First-principles data

With GGA-PBEsol, we obtain for the (110) surface of NaLiO4 (space group P2/m) (7.6 Å film) a mean distance to the nearest neighbour of 1.622 Å, a distance between the film's outermost nuclei of 6.008 Å and a shortest distance between two atoms of 1.338 Å.

With GGA-PBE, we obtain for the (001) surface of MoAl12 (space group Im-3) (11.4 Å thick film) a mean distance to the nearest neighbour of 2.704 Å, a distance between the film's outermost nuclei of 10.07 Å and a shortest distance between two atoms of 2.634 Å.